a vacancy of Mo beside a vacancy of S in free-standing monolayer 2H-MoS2
functional: r2SCAN+rVV10
remark: not checked against measurements
pair binding energy (energy cost of separating the pair) for neutral pair from neutral constituents: 2.21 eV

in-plane N_Se + V_Se pair in a suspended 2H-WSe2 monolayer
functional: HSE06 hybrid DFT
remark: not checked against measurements
pair binding energy (energy cost of separating the pair) for neutral pair from neutral constituents: 0.04 eV

LuSi (#63), substitutional Si on the Lu sublattice paired with a single Lu vacancy
functional: RPBE
remark: not checked against measurements; its lowest form is 2 × Lu vacancy plus Si interstitial
pair binding energy (energy cost of separating the pair) for 2 × Lu vacancy and Si interstitial: 2.67 eV

LaSi2 (#141), V_LaV_Si
functional: RPBE
remark: not checked against measurements
pair binding energy (energy cost of separating the pair) for Si vacancy and La vacancy: 0.02 eV

Cl at the S position paired with a vacancy of S across the layer in a free-standing 2H-WS2 monolayer
functional: HSE06 hybrid DFT
remark: not checked against measurements
pair binding energy (energy cost of separating the pair) for neutral pair from neutral constituents: 0.65 eV

Al3Ta (#139), substitutional Ta on the Al sublattice paired with a single Al vacancy, D022 structure
functional: r2SCAN meta-GGA
remark: not checked against measurements
pair binding energy (energy cost of separating the pair) for Al vacancy and Ta on Al's site: 0.30 eV

Al2Sc (#227), substitutional Al on the Sc sublattice paired with a single Sc vacancy
functional: RPBE
remark: not checked against measurements
pair binding energy (energy cost of separating the pair) for Sc vacancy and Al on Sc's site: -0.06 eV

In on B's site beside an adatom of H in free-standing monolayer h-BN
functional: rev-vdW-DF2
remark: depends on the cell's size; not checked against measurements
pair binding energy (energy cost of separating the pair) for neutral pair from neutral constituents: 3.60 eV

Hf on Mo's site beside a vacancy of Te in free-standing monolayer 2H-MoTe2
functional: HSE06 hybrid DFT
remark: not checked against measurements
pair binding energy (energy cost of separating the pair) for neutral pair from neutral constituents: 0.35 eV

Al5W (#182), substitutional Al on the W sublattice paired with a single W vacancy
functional: RPBE
remark: not checked against measurements; its lowest form is Al vacancy plus 2 × Al on W's site
pair binding energy (energy cost of separating the pair) for Al vacancy and 2 × Al on W's site: 1.08 eV

Al3Pd2 (#164), substitutional Al on the Pd sublattice paired with a single Pd vacancy
functional: r2SCAN meta-GGA
remark: not checked against measurements
pair binding energy (energy cost of separating the pair) for Pd vacancy and Al on Pd's site: 0.20 eV

adjacent S vacancies in the same plane of free-standing monolayer 1T-ZrS2
functional: r2SCAN+rVV10
remark: depends on the cell's size; not checked against measurements
pair binding energy (energy cost of separating the pair) for neutral pair from neutral constituents: -0.18 eV

Rh2Si (#62), V_RhV_Si
functional: DFT (PBEsol)
remark: not checked against measurements
pair binding energy (energy cost of separating the pair) for Si vacancy and Rh vacancy: 0.10 eV

AlNi (#221), Al-site vacancy (V_Al)
functional: r2SCAN meta-GGA
remark: not checked against measurements; its lowest form is Ni vacancy plus Ni on Al's site
pair binding energy (energy cost of separating the pair) for Ni vacancy and Ni on Al's site: 0.06 eV

vacancy of As beside a vacancy of As in free-standing monolayer arsenene (buckled honeycomb)
functional: HSE06 hybrid DFT
remark: depends on the cell's size; not checked against measurements
pair binding energy (energy cost of separating the pair) for neutral pair from neutral constituents: 1.79 eV

SiZr (#63), substitutional Si on the Zr sublattice paired with a single Zr vacancy
functional: DFT (PBEsol)
remark: not checked against measurements
pair binding energy (energy cost of separating the pair) for Zr vacancy and Si on Zr's site: 0.18 eV

a vacancy of S beside a vacancy of S in the same plane in free-standing monolayer 1T-HfS2
functional: rev-vdW-DF2
remark: depends on the cell's size; not checked against measurements
pair binding energy (energy cost of separating the pair) for neutral pair from neutral constituents: -0.23 eV

Re_Mo with adjacent adsorbed H in monolayer 2H-MoSe2 without substrate
functional: r2SCAN+rVV10
remark: the same atoms are lower as another defect; not checked against measurements
pair binding energy (energy cost of separating the pair) for neutral pair from neutral constituents: 0.69 eV

Al3Hf (#139), substitutional Al on the Hf sublattice paired with a single Hf vacancy, D022 structure
functional: DFT (PBEsol)
remark: not checked against measurements; its lowest form is 2 × Hf vacancy plus Al interstitial
pair binding energy (energy cost of separating the pair) for 2 × Hf vacancy and Al interstitial: 1.40 eV

Al3Ni5 (#65), V_NiV_Al, with the a axis shorter than b
functional: RPBE
remark: not checked against measurements
pair binding energy (energy cost of separating the pair) for Al vacancy and Ni vacancy: 0.00 eV

Al3Nb (#139), substitutional Al on the Nb sublattice paired with a single Nb vacancy, D022 structure
functional: r2SCAN meta-GGA
remark: not checked against measurements
pair binding energy (energy cost of separating the pair) for Nb vacancy and Al on Nb's site: 0.15 eV